r2SCAN+rVV10 gives C9H12N2O7S (space group P-1) a C 2p PDOS per atom integrated over occupied states of 2.6, a C 2p-band center vs. VBM (occupied states) of -5.19 eV, a H 1s PDOS per atom integrated over occupied states of 0.5, a H 1s-band center vs. VBM (occupied states) of -6.68 eV, an O 2p PDOS per atom integrated over occupied states of 4.8 and an O 2p-band center vs. VBM (occupied states) of -3.73 eV.
r2SCAN+rVV10 gives Fr2Hg3Te2 (space group C2/m) a Hg 5d PDOS per atom integrated over occupied states of 10, a Hg 5d-band center vs. VBM (occupied states) of -6.89 eV, a Te 5s PDOS per atom integrated over occupied states of 1.9, a Te 5s-band center vs. VBM (occupied states) of -10.62 eV, a Te 5p PDOS per atom integrated over occupied states of 5.1 and a Te 5p-band center vs. VBM (occupied states) of -1.63 eV.
r2SCAN+U predicts that Mg2MnSnO6 (space group R3) has a Mn 3d PDOS per atom integrated over occupied states of 4.8, a Mn 3d-band center vs. VBM (occupied states) of -3.48 eV, a Sn 5s PDOS per atom integrated over occupied states of 0.6, a Sn 5s-band center vs. VBM (occupied states) of -6.36 eV, a Sn 5p PDOS per atom integrated over occupied states of 0.9 and a Sn 5p-band center vs. VBM (occupied states) of -3.83 eV.
DFT-r2SCAN gives Na4CdTl3 (space group P-4m2) a Cd 4d PDOS per atom integrated over occupied states of 10, an E_F-referenced center of mass of the occupied Cd 4d partial DOS of -9.07 eV, a Tl 6s PDOS per atom integrated over occupied states of 1.6, an E_F-referenced center of mass of the occupied Tl 6s partial DOS of -6.47 eV, a Tl 6p PDOS per atom integrated over occupied states of 2.5 and an E_F-referenced center of mass of the occupied Tl 6p partial DOS of -1.90 eV.
DFT-r2SCAN gives Y2Ta3Ge4 (space group P2_1/c) a Ge 4p PDOS per atom integrated over occupied states of 2.9 and an E_F-referenced center of mass of the occupied Ge 4p partial DOS of -3.27 eV.
DFT-r2SCAN predicts that Cr2MnRu (space group Pmmm) has a Cr 3d PDOS per atom integrated over occupied states of 5.0, an E_F-referenced center of mass of the occupied Cr 3d partial DOS of -2.45 eV, a Mn 3d PDOS per atom integrated over occupied states of 5.6, an E_F-referenced center of mass of the occupied Mn 3d partial DOS of -2.96 eV, a Ru 4d PDOS per atom integrated over occupied states of 7.5 and an E_F-referenced center of mass of the occupied Ru 4d partial DOS of -2.68 eV.
DFT-r2SCAN predicts that Ti5Fe4Ni (space group P4/mmm) has a Ti 3d PDOS per atom integrated over occupied states of 2.9, an E_F-referenced center of mass of the occupied Ti 3d partial DOS of -2.24 eV, a Fe 3d PDOS per atom integrated over occupied states of 6.9, an E_F-referenced center of mass of the occupied Fe 3d partial DOS of -1.94 eV, a Ni 3d PDOS per atom integrated over occupied states of 8.8 and an E_F-referenced center of mass of the occupied Ni 3d partial DOS of -2.62 eV.
DFT-r2SCAN gives Ba5InAl5 (space group P-6m2) an Al 3p PDOS per atom integrated over occupied states of 2.6 and an E_F-referenced center of mass of the occupied Al 3p partial DOS of -2.19 eV.
DFT-r2SCAN gives PtCuZnGa (space group F-43m) a Ga 4s PDOS per atom integrated over occupied states of 1.3, an E_F-referenced center of mass of the occupied Ga 4s partial DOS of -7.79 eV, a Ga 4p PDOS per atom integrated over occupied states of 2.9 and an E_F-referenced center of mass of the occupied Ga 4p partial DOS of -4.40 eV.
DFT-r2SCAN gives YHfAu4 (space group P4/mmm) an Y 4d PDOS per atom integrated over occupied states of 2.3, an E_F-referenced center of mass of the occupied Y 4d partial DOS of -3.04 eV, a Hf 5d PDOS per atom integrated over occupied states of 3.1, an E_F-referenced center of mass of the occupied Hf 5d partial DOS of -3.29 eV, an Au 5d PDOS per atom integrated over occupied states of 9.6 and an E_F-referenced center of mass of the occupied Au 5d partial DOS of -5.20 eV.
DFT-r2SCAN gives La2Mn3Cu9As7 (space group P-6) a La 5d PDOS per atom integrated over occupied states of 2.2, a La 4f PDOS per atom integrated over occupied states of 0.2, an E_F-referenced center of mass of the occupied La 4f partial DOS of -2.10 eV, a Mn 3d PDOS per atom integrated over occupied states of 5.5, an E_F-referenced center of mass of the occupied Mn 3d partial DOS of -3.76 eV and a Cu 3d PDOS per atom integrated over occupied states of 9.7.
DFT-r2SCAN predicts that MoGa4 (space group Im-3m) has a Mo 4d PDOS per atom integrated over occupied states of 5.7, an E_F-referenced center of mass of the occupied Mo 4d partial DOS of -1.74 eV, a Ga 4s PDOS per atom integrated over occupied states of 1.1, an E_F-referenced center of mass of the occupied Ga 4s partial DOS of -5.55 eV, a Ga 4p PDOS per atom integrated over occupied states of 1.8 and an E_F-referenced center of mass of the occupied Ga 4p partial DOS of -2.59 eV.
r2SCAN+rVV10 gives Pb15TiO17 (space group Pmm2) an O 2p PDOS per atom integrated over occupied states of 4.9 and an O 2p-band center vs. VBM (occupied states) of -2.85 eV.
DFT-r2SCAN gives Ca3Ag4Ga2 (space group C2/m) an Ag 4d PDOS per atom integrated over occupied states of 9.8, an E_F-referenced center of mass of the occupied Ag 4d partial DOS of -5.07 eV, a Ga 4s PDOS per atom integrated over occupied states of 1.6, an E_F-referenced center of mass of the occupied Ga 4s partial DOS of -6.10 eV, a Ga 4p PDOS per atom integrated over occupied states of 3.0 and an E_F-referenced center of mass of the occupied Ga 4p partial DOS of -1.98 eV.
DFT-r2SCAN predicts that Zr3MnGa3Ge2 (space group P-62m) has a Zr 4d PDOS per atom integrated over occupied states of 3.1, an E_F-referenced center of mass of the occupied Zr 4d partial DOS of -2.58 eV, a Mn 3d PDOS per atom integrated over occupied states of 5.9, an E_F-referenced center of mass of the occupied Mn 3d partial DOS of -1.87 eV, a Ga 4s PDOS per atom integrated over occupied states of 1.0 and an E_F-referenced center of mass of the occupied Ga 4s partial DOS of -7.47 eV.
DFT-r2SCAN predicts that TiNbMoGa (space group P4mm) has a Ti 3d PDOS per atom integrated over occupied states of 2.8, an E_F-referenced center of mass of the occupied Ti 3d partial DOS of -1.78 eV, a Nb 4d PDOS per atom integrated over occupied states of 4.2, an E_F-referenced center of mass of the occupied Nb 4d partial DOS of -2.21 eV, a Mo 4d PDOS per atom integrated over occupied states of 5.3 and an E_F-referenced center of mass of the occupied Mo 4d partial DOS of -2.09 eV.
DFT-r2SCAN predicts that EuReN3 (space group C2/c) has a N 2p PDOS per atom integrated over occupied states of 3.9 and a N 2p-band center vs. VBM (occupied states) of -4.46 eV.
DFT-r2SCAN predicts that MnAu2Zn2 (space group C2/m) has a Mn 3d PDOS per atom integrated over occupied states of 5.6, an E_F-referenced center of mass of the occupied Mn 3d partial DOS of -3.46 eV, an Au 5d PDOS per atom integrated over occupied states of 9.7, an E_F-referenced center of mass of the occupied Au 5d partial DOS of -5.27 eV, a Zn 3d PDOS per atom integrated over occupied states of 10 and an E_F-referenced center of mass of the occupied Zn 3d partial DOS of -7.83 eV.
DFT-r2SCAN gives ScPt2Ga (space group P6_3/mmc) a Ga 4p PDOS per atom integrated over occupied states of 2.3 and an E_F-referenced center of mass of the occupied Ga 4p partial DOS of -3.86 eV.
r2SCAN+rVV10 predicts that Na2AgRhBr6 (space group R3) has an Ag 4d PDOS per atom integrated over occupied states of 9.9, an Ag 4d-band center vs. VBM (occupied states) of -2.51 eV, a Rh 4d PDOS per atom integrated over occupied states of 7.8, a Rh 4d-band center vs. VBM (occupied states) of -1.84 eV, a Br 4p PDOS per atom integrated over occupied states of 5.4 and a Br 4p-band center vs. VBM (occupied states) of -2.23 eV.
DFT-r2SCAN gives Y2Pd2Bi (space group P4/mbm) a Bi 6p PDOS per atom integrated over occupied states of 3.5 and an E_F-referenced center of mass of the occupied Bi 6p partial DOS of -3.16 eV.
r2SCAN+rVV10 predicts that Fr2TlGaCl6 (space group Fm-3m) has a Cl 3p PDOS per atom integrated over occupied states of 5.5 and a Cl 3p-band center vs. VBM (occupied states) of -2.00 eV.
DFT-r2SCAN gives CaPd2Bi (space group Fm-3m) a Pd 4d PDOS per atom integrated over occupied states of 9.6, an E_F-referenced center of mass of the occupied Pd 4d partial DOS of -2.67 eV, a Bi 6s PDOS per atom integrated over occupied states of 1.8, an E_F-referenced center of mass of the occupied Bi 6s partial DOS of -11.22 eV, a Bi 6p PDOS per atom integrated over occupied states of 3.7 and an E_F-referenced center of mass of the occupied Bi 6p partial DOS of -3.25 eV.
DFT-r2SCAN predicts that Sc2WRu3 (space group P-3m1) has a Sc 3d PDOS per atom integrated over occupied states of 1.8, an E_F-referenced center of mass of the occupied Sc 3d partial DOS of -2.73 eV, a W 5d PDOS per atom integrated over occupied states of 4.7, an E_F-referenced center of mass of the occupied W 5d partial DOS of -3.47 eV, a Ru 4d PDOS per atom integrated over occupied states of 7.4 and an E_F-referenced center of mass of the occupied Ru 4d partial DOS of -2.89 eV.
r2SCAN+rVV10 gives SrCaMgSbAs (space group Cmc2_1) an As 4p PDOS per atom integrated over occupied states of 5.0 and an As 4p-band center vs. VBM (occupied states) of -1.61 eV.
DFT-r2SCAN predicts that CsKReF6 (space group P-31c) has a Cs 5p PDOS per atom integrated over occupied states of 6.0, a Cs 5p-band center vs. VBM (occupied states) of -7.67 eV, a K 3p PDOS per atom integrated over occupied states of 6.0, a K 3p-band center vs. VBM (occupied states) of -12.89 eV, a Re 5d PDOS per atom integrated over occupied states of 4.3 and a Re 5d-band center vs. VBM (occupied states) of -3.38 eV.
DFT-r2SCAN gives Pt6Bi2P (space group C2/m) a P 3p PDOS per atom integrated over occupied states of 3.4 and an E_F-referenced center of mass of the occupied P 3p partial DOS of -5.94 eV.
DFT-r2SCAN predicts that Ba8PtAs2 (space group C2/m) has a Ba 5p PDOS per atom integrated over occupied states of 6.0, an E_F-referenced center of mass of the occupied Ba 5p partial DOS of -14.55 eV, a Pt 5d PDOS per atom integrated over occupied states of 9.5, an E_F-referenced center of mass of the occupied Pt 5d partial DOS of -3.08 eV, an As 4s PDOS per atom integrated over occupied states of 1.9 and an E_F-referenced center of mass of the occupied As 4s partial DOS of -10.01 eV.
r2SCAN+U predicts that Rb3Np(PO4)2 (space group P-3m1) has a Rb 4p PDOS per atom integrated over occupied states of 6.0, a Rb 4p-band center vs. VBM (occupied states) of -11.64 eV, a Np 6d PDOS per atom integrated over occupied states of 1.2, a Np 6d-band center vs. VBM (occupied states) of -6.18 eV, a Np 5f PDOS per atom integrated over occupied states of 4.2 and a Np 5f-band center vs. VBM (occupied states) of -0.23 eV.
DFT-r2SCAN predicts that barium uranate (BaUO4) (space group Pbcm) has an O 2p PDOS per atom integrated over occupied states of 4.7 and an O 2p-band center vs. VBM (occupied states) of -1.97 eV.
DFT-r2SCAN gives Ti13Se24 (space group P-1) a Ti 3d PDOS per atom integrated over occupied states of 2.7, an E_F-referenced center of mass of the occupied Ti 3d partial DOS of -3.06 eV, a Se 4p PDOS per atom integrated over occupied states of 4.5 and an E_F-referenced center of mass of the occupied Se 4p partial DOS of -3.28 eV.
DFT-r2SCAN predicts that Na3Mn2CrSe6 (space group C2/m) has a Mn 3d PDOS per atom integrated over occupied states of 5.3, an E_F-referenced center of mass of the occupied Mn 3d partial DOS of -3.46 eV, a Cr 3d PDOS per atom integrated over occupied states of 4.7, an E_F-referenced center of mass of the occupied Cr 3d partial DOS of -2.42 eV, a Se 4p PDOS per atom integrated over occupied states of 4.9 and an E_F-referenced center of mass of the occupied Se 4p partial DOS of -2.88 eV.